Within transition-state theory on r2SCAN+rVV10, the reaction butanal → C4H8O* (in which the surface's Si-N bond parts) on NH<sub>2</sub>/NH-terminated amorphous Si<sub>3</sub>N<sub>4</sub> (4.3 NH<sub>2</sub>/nm², 4.3 NH/nm²) (A = 1.16 nm², P = 10 Pa) (remark: this method missed its lab check on sticking probabilities; its edge-sharing tetrahedra may be unusually reactive; one patch of a glass that a learned potential made; the product can fall back, so it assumes a further step that takes 1 s; the slab has a lower form) is found to have a log10(r<sub>net</sub> / s⁻¹) per site at 150 °C, competing reactions neglected of -3.8, a log10(r<sub>net</sub> / s⁻¹) per site at 250 °C, competing reactions neglected of -3.4, a log10(r<sub>net</sub> / s⁻¹) per site at 350 °C, competing reactions neglected of -3.2 and a log10(r<sub>net</sub> / s⁻¹) per site at 450 °C, competing reactions neglected of -4.2. Within transition-state theory on optB88-vdW//r2SCAN+rVV10, the reaction O-H* + Hf(NEtMe)4 → O-Hf(NEtMe)3* + HNEtMe (Hf(NEtMe)4 = tetrakis(ethylmethylamido)hafnium) at a full inhibitor layer of butanethiol (bound by BuSH + OH* → C4H9S* + H2O; 3.3 per nm²) on amorphous HfO<sub>2</sub> with 6.7 OH/nm² (A = 1.19 nm², P = 10 Pa) (remark: not checked against measurements; a surface atom is drawn up, over an unknown barrier; from a constrained structure, not a true saddle; one patch of a glass that a learned potential made; the separated products may be too high; with estimated vibrations) is found to have a log10(r<sub>net</sub> / s⁻¹) per site at 150 °C, competing reactions neglected of -10.9, a log10(r<sub>net</sub> / s⁻¹) per site at 250 °C, competing reactions neglected of -10.2 and a log10(r<sub>net</sub> / s⁻¹) per site at 350 °C, competing reactions neglected of -9.8. The reaction O-H* + Mo(NMe2)4 → O-Mo(NMe2)3* + HNMe2 (Mo(NMe2)4 = tetrakis(dimethylamido)molybdenum) at a full inhibitor layer of (dimethylamino)trimethylsilane (bound by SiMe3(NMe2) + H* → SiC3H9* + C2H7N; 2.8 per nm²) on amorphous SiO<sub>2</sub> with 4.1 OH/nm² (A = 1.45 nm², P = 10 Pa) was studied in transition-state theory on ωB97M-V//r2SCAN+rVV10 (remark: not checked against measurements; from a constrained structure, not a true saddle; one patch of a glass that a learned potential made; the slab has a lower form; with estimated vibrations), where its log10(r<sub>net</sub> / s⁻¹) per site at 150 °C, competing reactions neglected equals -25.9, its log10(r<sub>net</sub> / s⁻¹) per site at 250 °C, competing reactions neglected equals -21.9 and its log10(r<sub>net</sub> / s⁻¹) per site at 350 °C, competing reactions neglected equals -19.2. Within transition-state theory on r2SCAN+rVV10, the reaction [C5H14NSi]* + HfCp(NMe2)3 → NMe2* + [C5H14NSi]Hf(C5H5)(NMe2)2* (HfCp(NMe2)3 = (cyclopentadienyl)tris(dimethylamido)hafnium) at a full inhibitor layer of (dimethylamino)trimethylsilane (bound by SiMe3(NMe2) → SiC5H14N* + ½ H2; 1.9 per nm²) on pristine Ru(0001) (A = 1.57 nm², P = 10 Pa) (remark: not checked against measurements; from a constrained structure, not a true saddle; the final products' energy is unknown; with estimated vibrations) is found to have a log10(r<sub>net</sub> / s⁻¹) per site at 150 °C, competing reactions neglected of -34.5, a log10(r<sub>net</sub> / s⁻¹) per site at 250 °C, competing reactions neglected of -29.2 and a log10(r<sub>net</sub> / s⁻¹) per site at 350 °C, competing reactions neglected of -25.6. The reaction Mo(NMe2)4 → C8H23MoN4* + H* (by C-H scission, on the surface's metal atoms; Mo(NMe2)4 = tetrakis(dimethylamido)molybdenum) at a full inhibitor layer of butanethiol (bound by BuSH → C4H9S* + ½ H2; 5.6 per nm²) on clean TiN(100) (A = 1.78 nm², P = 10 Pa) was studied in transition-state theory on optB88-vdW//r2SCAN+rVV10 (remark: not checked against measurements; from a constrained structure, not a true saddle; its electronic state is in doubt; the final products' energy is unknown; the reference layer relaxed to a lower form; with estimated vibrations), where its log10(r<sub>net</sub> / s⁻¹) per site at 150 °C, competing reactions neglected equals -74.2, its log10(r<sub>net</sub> / s⁻¹) per site at 250 °C, competing reactions neglected equals -61.3 and its log10(r<sub>net</sub> / s⁻¹) per site at 350 °C, competing reactions neglected equals -52.5. Within transition-state theory on r2SCAN+rVV10, the reaction [C7H5O]* + HfCp(NMe2)3 → NMe2* + [C7H5O]Hf(C5H5)(NMe2)2* (HfCp(NMe2)3 = (cyclopentadienyl)tris(dimethylamido)hafnium) at a full inhibitor layer of benzaldehyde (bound by benzaldehyde → C7H5O* + ½ H2; 2.0 per nm²) on bare W(110) (1.48 nm² cell, gas at 10 Pa) (remark: not checked against measurements; with estimated vibrations) is found to have a log10(r<sub>net</sub> / s⁻¹) per site at 150 °C, competing reactions neglected of -14.9, a log10(r<sub>net</sub> / s⁻¹) per site at 250 °C, competing reactions neglected of -13.4 and a log10(r<sub>net</sub> / s⁻¹) per site at 350 °C, competing reactions neglected of -12.4. Within transition-state theory on rev-vdW-DF2//r2SCAN+rVV10, the reaction [C5H7O2]* + Mo(MeCp)(CO)2(NO) → [C5H7O2]Mo(MeCp)(CO)(NO)* + CO (Mo(MeCp)(CO)2(NO) = dicarbonyl(methylcyclopentadienyl)(nitrosyl)molybdenum) at a full inhibitor layer of acetylacetone (enol) (bound by Hacac + OH* → C5H7O2* + H2O; 3.6 per nm²) on amorphous Al<sub>2</sub>O<sub>3</sub> with 7.2 OH/nm² (A = 1.11 nm², P = 10 Pa) (remark: not checked against measurements; an unconfirmed saddle; one patch of a glass that a learned potential made; the slab has a lower form; with estimated vibrations) is found to have a log10(r<sub>net</sub> / s⁻¹) per site at 150 °C, competing reactions neglected of -16.8, a log10(r<sub>net</sub> / s⁻¹) per site at 250 °C, competing reactions neglected of -14.1 and a log10(r<sub>net</sub> / s⁻¹) per site at 350 °C, competing reactions neglected of -12.2. Within transition-state theory on r2SCAN+rVV10, the reaction Mo(MeCp)(CO)2(NO) → O* + C8H7MoNO2* (Mo(MeCp)(CO)2(NO) = dicarbonyl(methylcyclopentadienyl)(nitrosyl)molybdenum) at a full inhibitor layer of acetylacetone (enol) (bound by Hacac → C5H7O2* + ½ H2; 3.3 per nm²) on pristine Mo(110) (A = 1.54 nm², P = 10 Pa) (remark: not checked against measurements; a higher saddle may lie on the way; a spectator ligand has slipped on or left its metal; the inhibitors move aside, over an unknown barrier; with estimated vibrations) is found to have a log10(r<sub>net</sub> / s⁻¹) per site at 150 °C, competing reactions neglected of -21.1, a log10(r<sub>net</sub> / s⁻¹) per site at 250 °C, competing reactions neglected of -17.9 and a log10(r<sub>net</sub> / s⁻¹) per site at 350 °C, competing reactions neglected of -15.7.